| formula | symmetry | functional | theoretical E_gap [eV] |
|---|---|---|---|
| In2BiSbS4 | C2/m | PBEsol | 0.00 |